| Formula | Space group | System | Functional | Remark | Result |
|---|---|---|---|---|---|
| ZrCp(NMe2)3 adsorbed on Ge(100)-(2×1), with one H on each dimer atom | - | adsorbed as the whole molecule, 0.78 per square nanometre | HSE06-D3//r2SCAN+rVV10 | not checked against measurements; at best metastable, as a reacted form is lower in r2SCAN+rVV10 | adsorption energy (negative if bound) -0.86 eV |
| cubic ZnSe | - | Ti-for-Zn substitution (TiZn), spin state with total moment 0 μB for defect charge +2 and 1 μB for defect charge +1 | DFT-HSE06 | such barriers missed their lab check, and real ones can be far lower | Marcus-theory energy barrier to electron capture, initial charge +2 1.88 eV; ΔE_b for hole capture, q = +1 (classical, from potential energy curves along the configuration coordinate) 0.01 eV; activation barrier for capture of a hole at charge +1, Marcus model 0.01 eV |
| Cu(100), with half a layer of Cl in fourfold hollows (c(2×2)) | - | recoil ejection of Cu from the surface, kick along the outward normal to the Cu atom, which has 8 Cu-Cu and 2 Cu-Cl bonds to the surface and lies 1.66 Å below the highest atom, 1.01 nm² cell at 0 K, one trajectory after a recoil of 6.634 eV, the departing fragment being the kicked atoms with any ligands that hung on them, less any that have broken away | r2SCAN molecular dynamics | - | kinetic energy of the leaving fragment in the normal direction, t = 102.3 fs 1.98 eV; kinetic energy of the leaving fragment in the normal direction, t = 126.29 fs 1.03 eV; kinetic energy of the leaving fragment in the normal direction, t = 155.21 fs 1.15 eV; kinetic energy of the leaving fragment in the normal direction, t = 181.21 fs 1.18 eV |
| 4H-SiC | P63mc | Si interstitial (Si_i), 4H polytype, charge +1, spin 1/2, about C1 symmetry, nucleus: C with 4 Si at 1.87 to 1.90 Å, 6.64 Å from the atom with the most spin | DFT-HSE06 | this charge is never the stable one; probably depends on the cell's size; sensitive to the k-mesh | Voronoi spin population of the atom 0.013 electrons; integrated s spin density inside the atomic PAW sphere 0.004 electrons |